{"compound": "Mo((CH3)3CN)2(N(CH3)2)2 adsorbed on Mo(110) precovered with 2.3 (CH3)3CN per nm²", "system": "simulation cell of 1.75 nm² in the surface plane", "method": "rev-vdW-DF2", "remark": "this method missed its lab check on clean surfaces", "adsorbate binding energy (negative = attractive) [eV]": -1.62, "change in adsorbate binding energy from the clean surface (positive = weakened, negative = strengthened) [eV]": 3.06}
{"compound": "S at the Σ11 (332)[11̄0] symmetric tilt grain boundary of fcc Cu", "system": "one Cu atom replaced by solute per 1.20 nm² of GB, 0.6 Å from the boundary plane", "method": "DFT (r2SCAN)", "remark": "this method missed its lab check", "E_seg relative to a substitutional site in bulk Cu (negative if bound) [eV]": -0.67}
{"compound": "the gas-phase dissociation SiEt(OMe) → Si(OMe) + C2H5", "method": "PBE0-D3(BJ)//ωB97X-D3(BJ)", "remark": "not checked against measurements", "ΔE_diss(0 K) [eV]": 2.83}
{"compound": "an isolated pair of neutral Cl and Ir atoms", "system": "lowest electronic state found, head-on collision, by centre-of-mass energy", "method": "scalar-relativistic r²SCAN", "remark": "not checked against measurements", "distance of closest approach at 300 eV [Å]": 0.832, "distance of closest approach at 1000 eV [Å]": 0.599, "distance of closest approach at 3000 eV [Å]": 0.423}
{"compound": "interstitial H near the interface of amorphous ZrO2 on amorphous Al2O3", "system": "5.8 Å into the amorphous ZrO2 from interface 2, bonded to 1 O at charge +1, bonded to 2 Zr at charge -1", "method": "hybrid DFT (HSE06)", "remark": "one site in one model; a metastable level; the H stays a proton, with its electrons on the stack's own atoms; this method missed its lab check; includes rebonding", "energy of the vertical -1 → 0 charge transition level measured from the valence band edge of amorphous ZrO₂ [eV]": 0.39, "relaxation energy after the vertical transition from charge -1 to 0 [eV]": 3.01, "ΔQ (0/-1) [amu^½ Å]": 12.2}
{"compound": "NiCl₂ (101̄4) surface", "system": "reaction Ni(C2H5)2* → Ni vacancy + Ni(C2H5)2(g) at a top Ni atom (originally bonded to 5 Cl), lateral cell area of 1.44 nm²", "method": "rev-vdW-DF2//r²SCAN+rVV10", "remark": "not checked against measurements; includes a rearrangement of the surface; its electronic state is in doubt", "E_des(etch product) [eV]": 2.05}
{"compound": "hydroxylated monoclinic ZrO2(001), with 7.5 bridging OH per nm²", "system": "reaction O-H* + Hf(NEtMe)4 → O-Hf(NEtMe)3* + HNEtMe (first ligand exchange), periodic cell with a 1.07 nm² cross section", "method": "r²SCAN+rVV10", "remark": "crowded by its periodic images; charges from the smooth valence density", "Bader partial charge q of the H reaction center in the transition state [e]": 0.59, "Bader partial charge q of the Hf reaction center in the transition state [e]": 2.44, "Bader partial charge q of the N reaction center in the transition state [e]": -1.25}
{"compound": "OH-terminated amorphous SiO₂ (4.1 OH nm⁻²)", "system": "etch step (*O)Si(OH)3 + H2O(g) → *OH + Si(OH)4(g) (H2O breaking the last Si-O back bond; once the site has reacted with 2 H2O), four-coordinate Si site, Si-O = 1.62/1.63/1.63/1.63 Å in the initial state, 1.63 Å bond dissociates, 1.45 nm² periodic cell", "method": "HSE06-D3(BJ)//r²SCAN+rVV10 with a ωB97M-V cluster correction", "remark": "r2SCAN+rVV10 missed its lab check on barriers; a higher saddle may lie on the way; one patch of a glass that a learned potential made; one site of one small amorphous model; the surface is metastable, as it has a lower form", "activation energy from the adsorbed state [eV]": 1.70, "E(TS) − E(separated reactants) [eV]": 1.07, "E(TS) − E(adsorbed products) [eV]": 1.03}
{"compound": "gaseous GeClBr", "system": "name: bromochlorogermylene", "method": "ωB97M-V//ωB97X-D3(BJ)", "change in cation energy upon geometry optimization from the neutral structure [eV]": -0.30, "E(anion//anion) − E(anion//neutral) [eV]": -0.26}
{"compound": "CH₃C_ads on rhodium (211)", "method": "rev-vdW-DF2", "sum of net atomic Bader charges over the adsorbate [e]": -0.21, "ΔΦ (after minus before adsorption) at one adsorbate per 1.07 nm² [eV]": -0.37, "largest harmonic frequency of the adsorbed species [cm⁻¹]": 2983}
{"compound": "elementary step Ir(CH₂CHCH₂)(CH₂CCH₂)* + * → Ir(CH₂CHCH₂)* + CH₂CCH₂* on Ir(211)", "method": "rev-vdW-DF2", "remark": "this method missed its lab check", "reaction barrier measured from the adsorbed reactant [eV]": 0.76}
{"compound": "process Al(O₂CH)₃(g) + e⁻ → Al(O₂CH)₂(g) + O₂CH⁺(g, rearranged) + 2e⁻", "method": "CCSD(T)//ωB97X-D3(BJ)", "remark": "not checked against measurements", "0 K thermochemical limit for the reaction [eV]": 13.57}
{"compound": "reaction TeOF₄⁺(g) → TeOF₃(g) + F⁺(g)", "method": "ωB97M-V//ωB97X-D3(BJ)", "remark": "not checked against measurements", "0 K dissociation energy [eV]": 8.59}
{"compound": "zircon (ZrSiO₄)", "system": "argon at an interstitial site (Arᵢ), best-case growth conditions for incorporation, μ_Ar = 0 eV with the elemental standard state as zero", "method": "r²SCAN with HSE06 band edges", "remark": "a lower state may be missing; the guest may have taken a host atom's site; not checked against measurements", "formation energy in the +2 charge state with the Fermi level at the valence band maximum [eV]": 4.27}
{"compound": "diamond cubic Si", "space_group": "Fd-3m", "system": "Al on Si's site next to interstitial C, charge 0, C2v symmetry, local vibrational mode: the 2nd highest of 3, shared by the defect's C and Al", "method": "PBEsol at r²SCAN's lattice", "harmonic frequency calculated in the 64-atom host supercell with one k-point [cm⁻¹]": 724}
{"compound": "α-Al2O3", "space_group": "R-3c", "system": "Ce on Al's site", "method": "DD-RSH-CAM", "remark": "not checked against measurements", "no-phonon line energy for hole trapping by the defect in charge state 0 [eV]": 5.13, "relaxation energy E_rel (hole capture, initial charge 0) [eV]": 1.16, "⟨ħω⟩ (h⁺ capture, initial q = 0) [meV]": 93, "lower bound on the Huang–Rhys factor S for hole capture in charge state 0": 12.5, "classical barrier for nonradiative hole capture in charge state 0 [eV]": 3.40, "emission peak energy for radiative hole capture in charge state 0 [eV]": 3.97}
{"compound": "the aqueous reaction SiHF2(GeH3) + H2O2 → H2O + SiF2(OH)(GeH3)", "system": "undissociated molecules at 1 mol/L in pure water, no explicit solvent", "method": "r²SCAN-D4/SMD//B3LYP-D4", "remark": "checked against only a few measurements", "Δ_rG(25 °C) [kJ mol⁻¹]": -449.2}
{"compound": "(112̄5)[11̄00] symmetric tilt grain boundary in hcp Re", "method": "RPBE", "remark": "not checked against measurements", "work of separation of the interface [J/m^2]": 4.65}
{"compound": "β-Si₃N₄(0001) with OH and NH coverages of 6.0 and 6.0 nm⁻²", "system": "etch step (*N)2(*NH)SiF + HF(g) + HF(g) → (*N)(*NH)SiF2 + *NH + HF(g) (HF breaking the Si-N back bond (to *N), with a second HF as the proton's relay), periodic slab with a lateral area of 1.50 nm²", "method": "r²SCAN+rVV10", "remark": "the surface is metastable, as it has a lower form", "ΔZPE‡ (relative to the adsorbed state) [eV]": -0.03, "zero-point energy difference, transition state minus isolated reactants [eV]": 0.13, "ΔE_ZPE (coadsorption of both molecules, before reaction) [eV]": 0.16, "ZPE(separated products) − ZPE(separated reactants) [eV]": 0.11}
{"compound": "gaseous SiH(vinyl)⁻", "system": "doublet, anion of: hydrido(vinyl)silicon", "method": "ωB97X-D3(BJ)", "zero-point energy [eV]": 1.290, "lowest harmonic vibrational wavenumber [cm⁻¹]": 311, "maximum harmonic vibrational wavenumber [cm⁻¹]": 3174}
{"compound": "fourth intermediate in the aqueous cleavage of the Si-O bond of Si(OSiH3)2F-OSiH3 (a cluster model of SiO2) by F⁻ with NH4⁺", "system": "3 further explicit waters, etchant at 1 mol/L, its parts already together, associative path; at this point: adduct", "method": "B3LYP-D4/C-PCM", "Si–O_LG distance (LG: leaving group) [Å]": 1.949}
{"compound": "the gas-phase reaction Sn(OiPr)4 → Sn(OH)(OiPr)3 + propene", "method": "r²SCAN-D4//PBE0-D3(BJ)", "remark": "not checked against measurements", "reaction enthalpy at 298 K [kJ mol⁻¹]": 67.4}
{"compound": "Si₂H₆ on hydroxylated wurtzite ZnO (101̄0) with 3.0 on-top OH, 3.0 bridging OH and 3.0 co-adsorbed H₂O molecules per nm²", "system": "molecular adsorption, coverage 0.75 nm⁻²", "method": "RPBE-D3//r²SCAN+rVV10", "remark": "not checked against measurements", "electronic adsorption energy ΔE_ads, exothermic negative [eV]": -0.48}
{"compound": "orthorhombic Pca2_1 ZrO₂ with Gd and Si on 6.25% and 3.12% of the cation sites and compensating V_O on 1.56% of the O sites", "system": "stress-free, one Zr₂₉Gd₂SiO₆₃ SQS, monodomain, 1 = long axis, 3 = polarization direction with fluorite as the nonpolar reference", "method": "r²SCAN+rVV10", "remark": "not checked against measurements; functionals disagree widely", "33 component of the piezoelectric strain tensor d [pm/V]": -1.0, "effective piezoelectric coefficient d33,f of a clamped film along c [pm/V]": -1.87}
{"compound": "an isolated pair of neutral He and Rh atoms", "system": "lowest electronic state found, the interaction energy over the bare nuclei's repulsion", "method": "scalar-relativistic r²SCAN", "remark": "not checked against measurements", "φ(r = 0.3 Å)": 0.185, "φ(r = 0.35 Å)": 0.151, "φ(r = 0.4 Å)": 0.122, "φ(r = 0.45 Å)": 0.0979, "φ(r = 0.5 Å)": 0.0791, "φ(r = 0.6 Å)": 0.0524}
{"compound": "Ca-deficient perovskite CaTiO₃ with 1 Ca-site vacancy and 1 Ca-site Ti per 8 f.u.", "system": "lowest arrangement found, stress-free, space group Pmm2, pseudocubic axes a ≤ b ≤ c", "method": "PBEsol on r²SCAN+rVV10 geometries", "remark": "this method missed its lab check", "ion-clamped dielectric constant in the a direction": 6.28, "b-axis optical permittivity": 6.25, "ε_∞ along c": 5.55}
{"compound": "rutile (titanium dioxide)", "system": "iron at the titanium position (Fe_Ti), charge +2, spin 2, about Cs symmetry, nucleus: Ti with 6 O at 1.86 to 2.08 Å, 2.98 Å from the atom with the most spin", "method": "hybrid DFT (HSE06)", "site spin magnetisation (Voronoi-cell integration) [electrons]": -0.005, "atomic s spin population ρ_s (PAW sphere) [electrons]": 0.002, "PAW-sphere p spin population of the atom [electrons]": 0.002, "d-orbital spin population in the atom's PAW sphere [electrons]": -0.009}
{"compound": "RuTi", "space_group": "Pm3̄m, No. 221", "system": "hydrogen at an interstitial site (Hᵢ), H₂ partial pressure of 1 bar, provided no compound precipitates", "method": "r²SCAN+rVV10 on rescaled r²SCAN geometries", "remark": "not checked against measurements", "base-10 logarithm of the solid solubility of hydrogen at 100 °C in atoms per matrix atom": -9.8, "base-10 logarithm of the solid solubility of hydrogen at 400 °C in atoms per matrix atom": -6.7, "base-10 logarithm of the solid solubility of hydrogen at 800 °C in atoms per matrix atom": -5.2}
{"compound": "the gas-phase dissociative ionization e⁻ + ZrF(OH) → Zr(OH)⁺ + F + 2 e⁻", "method": "CCSD(T)//ωB97X-D3(BJ)", "remark": "not checked against measurements; a ground state's spin is unsure", "0 K thermochemical limit for the reaction [eV]": 12.88}
{"compound": "low-density a-InGaZnO₄ (ρ = 4.75 g/cm³)", "system": "O atom (bonded to 1 In, 1 Ga and 1 Zn; 3.49 Å from the defect) at interstitial H (charge +1; as a hydroxyl; nearest metals Ga at 2.4 Å, Ga at 2.6 Å, Zn at 2.7 Å, Zn at 2.9 Å and In at 3.2 Å)", "method": "HSE06 on r²SCAN geometries", "remark": "such values missed their lab check; a learned potential made the glass", "¹⁷O quadrupole coupling constant (C_Q) [MHz]": 4.35}
{"compound": "sulfur at the coincidence-lattice interface of molybdenum (110) with the titanium-terminated (111) face of TiN", "system": "solute coverage 1 atom per 0.98 nm², 14:13 coincidence cell, 0.8° rotation, TiN strained 0.2% and -2.7%", "method": "DFT (r2SCAN)", "remark": "this method missed its lab check; an idealized interface, with no sites tried inside the TiN", "change in ideal work of separation per segregant atom, Rice-Wang thermodynamic model, segregant on the TiN fracture surface (negative if embrittling) [eV]": -3.63, "change in ideal work of separation per unit area on solute segregation, solute remaining on the TiN surface [J/m^2]": -0.59}
{"compound": "pair of neutral S and Ge atoms in vacuum", "system": "lowest electronic state found, head-on collision, vs. center-of-mass energy", "method": "scalar-relativistic LDA", "remark": "not checked against measurements", "distance of closest approach at 1000 eV [Å]": 0.501, "distance of closest approach at 3000 eV [Å]": 0.3313}